First-principles data

* Sr4Pt2Au(0001) surface (space group R-3m), film thickness 8.5 Å: DFT-r2SCAN density of electronic states g(E) within roughly 0.2 eV on either side of the Fermi level 0.445 states/eV per atom
* LaYNiCu (space group Amm2): r2SCAN+rVV10 density of electronic states g(E) within roughly 0.2 eV on either side of the Fermi level 0.799 states/eV per atom
* Cu2Sb3 (space group R-3c), (11-20) surface, 14.0 Å film: DFT-r2SCAN (remark: doubtful: this method may have relaxed the cell to another structure than the given one) density of electronic states g(E) within roughly 0.2 eV on either side of the Fermi level 0.363 states/eV per atom
* BaPdAg2 (space group R-3m): TM density of electronic states g(E) within roughly 0.2 eV on either side of the Fermi level 0.427 states/eV per atom, mean Fermi speed 5.972 10⁵ m/s
* AlSnS2(11-20) surface (space group R-3m), film thickness 3.5 Å: BLYP density of electronic states g(E) within roughly 0.2 eV on either side of the Fermi level 0.193 states/eV per atom
* Ti2GaC MAX phase(11-20) surface, film thickness 4.6 Å: AM05 density of electronic states g(E) within roughly 0.2 eV on either side of the Fermi level 0.773 states/eV per atom
* Sr2In2Al(100) surface (space group C2/m), film thickness 10.4 Å: r2SCAN+rVV10 density of electronic states g(E) within roughly 0.2 eV on either side of the Fermi level 0.826 states/eV per atom
* WNi2 (space group Immm), (110) surface, 6.4 Å film: WC density of electronic states g(E) within roughly 0.2 eV on either side of the Fermi level 0.763 states/eV per atom